DFT results

Al(N(CH3)2)2Cl* on Al-terminated Al3Ta(110)
functional: RPBE//rev-vdW-DF2
remark: the same calculation in rev-vdW-DF2 missed its lab check on binding energies
harmonic free energy of adsorption at 10 Pa (200 °C): 0.03 eV
harmonic free energy of adsorption at 10 Pa (300 °C): 0.36 eV
harmonic free energy of adsorption at 10 Pa (400 °C): 0.67 eV

reaction acac* + HI* → Hacac* + I* on Mo(110), Hacac: acetylacetone (enol), acac: acetylacetonate
functional: harmonic transition-state theory on rev-vdW-DF2
remark: this method missed its lab check on barriers
log10 of the forward rate constant in s⁻¹ (200 °C, per site at unit coverages): 11.5
log10 of the forward rate constant in s⁻¹ (300 °C, per site at unit coverages): 11.7
log10 of the forward rate constant in s⁻¹ (400 °C, per site at unit coverages): 11.7
log10 of the backward rate constant in s⁻¹ (300 °C, per site at unit coverages): 3.0